DFT results

Q: What does CAM-B3LYP give for ScIn2BN4 [R3m]?
A: The theoretical smallest direct gap is 4.800 eV.

Q: What does r²SCAN give for NbPt6Zn [Cmmm]?
A: The volume is 15.2 Å³ per atom.